| Formula | Space group | Method | Result |
|---|---|---|---|
| Li₅ReN₄ | #59 | r²SCAN | ρ_calc 4.28 g/cm3; cohesive energy 4.25 eV atom⁻¹ |
| GdCu₃Fe₄O₁₂ | #204 | r2SCAN+U | ρ_calc 6.30 g/cm3; E_hull (compound itself excluded from the hull) 23 meV/atom |
| LiSr₂ReO₆ | #87 | GW (G0W0 from r2SCAN) | calculated bandgap 3.81 eV |
| calcium disulphide | #194 | HSE06+D3 | average volume per atom 26.8 Å³/atom |
| CmBO3 | Pnma | HSE | calculated min. direct gap 5.84 eV |
| Cs2ZrF6 | P63mc | an optimally tuned hybrid (PBE-based, with a spin-orbit correction) | calculated energy difference ΔE_g between the smallest direct and fundamental band gaps using the optimally tuned (OT) hybrid 0.00 eV |
| titanous chloride | #2 | r2SCAN+U | calculated min. direct gap 1.53 eV |
| Cr₂NbO₆ | #12 | r2SCAN+U | E_form -2.51 eV atom⁻¹ |